DFT results

r2SCAN+rVV10 run on F-43m BN(110) on Cmm2 V2MoO8(010) finished: shortest distance across = 1.48 Å, interface dipole = 1.04 eV